Computed values

r2SCAN+rVV10 run on partially Cl-substituted Ge(100)-(2×1) with one OH and one H per dimer and all OH on the same side of the row, 3.1 OH nm⁻² exchanged for Cl, 1.28 nm^2 surface supercell (remark: from a provisional projection) finished: initial-state average ICOHP of the back bonds to Ge left unbroken, for surface Ge that gains 1 added Cl neighbors = -5.08 eV, final-state average ICOHP of the unbroken back bonds to Ge of surface Ge atoms having 1 added Cl neighbors = -5.04 eV